Calculated properties

| Formula | Symmetry | System | Functional | Mean outward displacement of first-shell atoms from the defect site [Å] | Maximum host-atom displacement Δr_max [Å] |
|---|---|---|---|---|---|
| MgZn | P63/mmc | neutral Zn vacancy, 36-atom cell | GGA-PBEsol | -0.141 | 0.262 |
| MgZnO₂ | No. 31 | neutral missing Mg atom, 32-atom cell | GGA-PBE | 0.269 | 0.450 |
| tetragonal PbTiO3 | P4mm | neutral O vacancy (next to 2 Ti), 30-atom cell | GGA-PBEsol | 0.122 | 0.166 |
| KLuF₄ | No. 166 | neutral missing Lu atom, 24-atom cell | GGA-PBEsol | -0.069 | 1.694 |
| Si₂CGe | No. 156 | neutral missing C atom, under +2% of biaxial strain in the (0001) plane (on the ordered crystal's own axes), 36-atom cell | GGA-PBEsol | -0.243 | 1.452 |
| L12 TaCo₃ | - | neutral missing Ta atom, 32-atom cell | GGA-PBEsol | -0.102 | 0.102 |
| 2H-MoS₂ | - | neutral Mo on the S site, 24-atom cell | rev-vdW-DF2 | -0.060 | 0.085 |
| CoNi₃Si₈ | No. 65 | neutral Si on the Ni site (site 1 of 2), 24-atom cell | GGA-PBE | 0.081 | 0.087 |
| TaWMoP₃ | No. 156 | neutral missing P atom (next to 3 Mo and 3 Ta), 24-atom cell | r²SCAN | 0.014 | 0.110 |
| NbSiC2 | P63mc | neutral C vacancy (next to 1 Nb and 3 Si), 32-atom cell | DFT-LDA | -0.101 | 0.323 |
| W2RuIrO8 | Cmm2 | neutral O vacancy (site 1 of 4), 24-atom cell | GGA-PBEsol | -0.271 | 0.456 |
| WMoTe₄ | No. 187 | neutral missing Mo atom, 24-atom cell | rVV10 | -0.053 | 0.078 |
| SnSSe | P3m1 | neutral S vacancy (site 2 of 2), 24-atom cell | PBE+D3(BJ) | 0.025 | 0.702 |
| Nb₃C₂I | No. 164 | neutral missing C atom, 24-atom cell | GGA-PBEsol | 0.029 | 0.101 |
| HfTi₄N₅ | No. 87 | neutral missing Ti atom, 30-atom cell | GGA-PBE | 0.085 | 0.129 |
| BaSrPd₄As₄ | No. 12 | neutral missing As atom (site 2 of 2), 30-atom cell | GGA-PBE | 0.365 | 0.580 |